First-principles data

At the PBEsol on r²SCAN+rVV10 geometries level, P_N at the 180° (213̄0) domain wall in wurtzite AlN (IDB* model, kink interval 2½ cells, step mechanism: kink motion, charge: 0, wall area per defect: 82 Å²) (remark: not checked against measurements) shows a size of its energy difference between the two domains of 0.000 eV.